First-principles data

ωB97M-V//ωB97X-D3(BJ) run on gas-phase dissociation Hf(SiH3)(NMe2)3⁻ → Hf(SiH3)(NMe2)2⁻ + NMe2 (remark: not checked against measurements; a ground state's spin is unsure; spin-contaminated; the ion is at best metastable; a dipole-bound anion wouldn't show in this basis) finished: dissociation energy at 0 K = 3.84 eV
ωB97M-V//ωB97X-D3(BJ) run on gas-phase dissociation Nb(O)Et3⁺ (rearranged) → NbEt3 + O⁺ (remark: not checked against measurements) finished: dissociation energy at 0 K = 13.60 eV